Simulation summary

dissociative electron attachment to gas-phase CF3CF2CHF2 forming CHF2⁻ and C2F5, parent molecule: 1,1,1,2,2,3,3-heptafluoropropane by r2SCAN-D4//ωB97X-D3(BJ) (remark: not checked against measurements) => 0 K thermochemical threshold energy 3.07 eV
gas-phase dissociative electron attachment e⁻ + TaCl4(OtBu) → TaCl3(OtBu) + Cl⁻ by ωB97M-V//ωB97X-D3(BJ) (remark: not checked against measurements) => 0 K thermochemical threshold energy 0.27 eV
gas-phase dissociative ionization e⁻ + PH2(vinyl) → PH2⁺ + C2H3 + 2 e⁻ by PBE0-D3(BJ)//ωB97X-D3(BJ) (remark: not checked against measurements) => 0 K thermochemical threshold energy 13.36 eV
the gas-phase dissociative ionization e⁻ + SiH(NHtBu)2 → SiH(NHtBu)⁺ + NHtBu + 2 e⁻ by ωB97M-V//ωB97X-D3(BJ) (remark: not checked against measurements) => 0 K thermochemical threshold energy 10.33 eV
O-loss channel forming RhO2⁻ in DEA to gaseous RhO3 by r2SCAN-D4//ωB97X-D3(BJ) (remark: not checked against measurements; the double hybrid and the other functionals disagree) => 0 K thermochemical threshold energy 1.20 eV
Cl-loss channel forming SeO2⁻ in DEA to gaseous SeO2Cl by ωB97M-V//ωB97X-D3(BJ) (remark: not checked against measurements) => 0 K thermochemical threshold energy -1.34 eV
the gas-phase dissociative electron attachment e⁻ + RuMeF3 → RuF3 + CH3⁻ by ωB97M-V//ωB97X-D3(BJ) (remark: not checked against measurements; a ground state's spin is unsure) => 0 K thermochemical threshold energy 1.97 eV
gas-phase dissociative electron attachment e⁻ + SiH3(NMe2) → SiH2(NMe2) + H⁻ by B2GP-PLYP-D3(BJ)//ωB97X-D3(BJ) (remark: not checked against measurements) => 0 K thermochemical threshold energy 3.17 eV
fragmentation of an isolated InH(OH)2 molecule into InH(OH)⁻ and OH upon electron attachment by B2GP-PLYP-D3(BJ)//ωB97X-D3(BJ) (remark: not checked against measurements) => 0 K thermochemical threshold energy 2.03 eV
Cl⁻ formation from gaseous CCl3Br by electron-induced ion-pair dissociation, leaving CCl2Br⁺ by PBE0-D3(BJ)//ωB97X-D3(BJ) (remark: not checked against measurements) => 0 K thermochemical threshold energy 7.24 eV
gas-phase ion-pair formation e⁻ + AlMe2(OPh) → AlMe2⁺ + OPh⁻ + e⁻ by ωB97M-V//ωB97X-D3(BJ) (remark: not checked against measurements) => 0 K thermochemical threshold energy 8.23 eV
gas-phase dissociative ionization e⁻ + Zr(SMe)4 → Zr(SMe)3 + SMe⁺ + 2 e⁻ by r2SCAN-D4//ωB97X-D3(BJ) (remark: not checked against measurements) => 0 K thermochemical threshold energy 12.65 eV
the gas-phase dissociative electron attachment e⁻ + AuF2 → AuF⁻ + F by r2SCAN-D4//ωB97X-D3(BJ) (remark: not checked against measurements; includes a large, rough spin-orbit shift) => 0 K thermochemical threshold energy 1.26 eV
gas-phase dissociative ionization e⁻ + MnMe(CO)2 → Mn(CO)2 + CH3⁺ + 2 e⁻ by ωB97M-V//ωB97X-D3(BJ) (remark: not checked against measurements) => 0 K thermochemical threshold energy 12.19 eV
gas-phase dissociative ionization e⁻ + 2-C4F6 → CF3CCCF2 + F⁺ + 2 e⁻, parent molecule: hexafluoro-2-butyne by r2SCAN-D4//ωB97X-D3(BJ) => 0 K thermochemical threshold energy 22.15 eV
gas-phase ion-pair formation e⁻ + WF5(NEtMe) → WF4(NEtMe)⁺ + F⁻ + e⁻ by PBE0-D3(BJ)//ωB97X-D3(BJ) (remark: not checked against measurements) => 0 K thermochemical threshold energy 8.78 eV
the gas-phase dissociative electron attachment e⁻ + Se(SiMe3)Cl → Se(SiMe3) + Cl⁻ by PBE0-D3(BJ)//ωB97X-D3(BJ) (remark: not checked against measurements) => 0 K thermochemical threshold energy -0.85 eV
the gas-phase dissociative electron attachment e⁻ + TiCl3(NH2) → TiCl2(NH2)⁻ + Cl by B2GP-PLYP-D3(BJ)//ωB97X-D3(BJ) (remark: not checked against measurements) => 0 K thermochemical threshold energy 2.96 eV
F-loss channel forming PFCl⁻ in DEA to gaseous PF2Cl by PBE0-D3(BJ)//ωB97X-D3(BJ) (remark: not checked against measurements) => 0 K thermochemical threshold energy 4.04 eV
gas-phase negative ion formation via e⁻ + ClCO → CO + Cl⁻ by CCSD(T)//ωB97X-D3(BJ) (remark: not checked against measurements) => 0 K thermochemical threshold energy -3.31 eV
gas-phase ion-pair formation e⁻ + Ti(NH2)2(NMe2) → Ti(NH2)2⁺ + NMe2⁻ + e⁻ by PBE0-D3(BJ)//ωB97X-D3(BJ) (remark: not checked against measurements) => 0 K thermochemical threshold energy 9.43 eV
process BCl2(NH3)(g) + e⁻ → BCl(NH3)(g) + Cl⁺(g) + 2e⁻ by PBE0-D3(BJ)//ωB97X-D3(BJ) (remark: not checked against measurements) => 0 K thermochemical threshold energy 17.54 eV
gas-phase dissociative electron attachment e⁻ + Ge(iPr)Cl3 → GeCl3⁻ + iPr by B2GP-PLYP-D3(BJ)//ωB97X-D3(BJ) (remark: not checked against measurements) => 0 K thermochemical threshold energy -0.62 eV
gas-phase dissociative electron attachment e⁻ + SiMe2I2 → SiMe2I⁻ + I by r2SCAN-D4//ωB97X-D3(BJ) (remark: not checked against measurements) => 0 K thermochemical threshold energy 1.57 eV